Calculated properties

According to PBEsol on r2SCAN geometries, tungsten interstitial in amorphous SiO2 (charge +1, Fermi level at mid-gap, mean over cells' lowest sites) (remark: not checked against measurements; a learned potential made the glass) has a solution energy (against bulk W) of 5.85 eV and a solution energy (against a free W atom) of -3.29 eV. According to r2SCAN with semicore states, an O atom (bonded to 2 Ga and 2 Zn at 1.92 to 2.35 Å) in amorphous Ga-Zn oxide (Ga:Zn = 1:1) (defect-free, quenched sample 5) (remark: such values missed their lab check; a learned potential made the glass) has a quadrupole coupling C_Q of ¹⁷O of -2.18 MHz. At the rev-vdW-DF2 level, the band of the N-C stretch of CH3 bonded to N (mixed with the C-C stretch of CH3 bonded to C; 3 modes per cell) at the reacting site after the step Si-H* + Hf(NEtMe)4 → Si-Hf(NEtMe)3* + HNEtMe on Si0.5Ge0.5(100)-(2×1), with one H on each dimer atom (1.2 nm² cell) (remark: one random arrangement of the alloy; the product may have lower forms) shows a harmonic wavenumber (intensity-weighted mean) of 967 cm-1. At the LAK on r2SCAN geometries level, an O atom (neighbours Ga at 1.81 Å (which has 3 O), Zn at 1.97 Å (4 O), In at 2.09 Å (6 O); 1.98 Å from the defect) at an O vacancy holding one H (charge -1; as H on metal; the missing O was bonded to 1 In, 1 Ga and 1 Zn; nearest metals Zn at 1.5 Å, In at 2.1 Å, Ga at 2.5 Å, Zn at 3.3 Å and Zn at 3.4 Å) in non-crystalline In–Ga–Zn oxide with [In]:[Ga]:[Zn] = 5:1:3 (remark: such values missed their lab check; a learned potential made the glass; it may ionize in a larger cell; metals trap two of the electrons, and in HSE06 such forms are almost never as stable as charge +1) shows a quadrupole coupling C_Q of ¹⁷O of 3.58 MHz and a field-gradient asymmetry η of 0.46.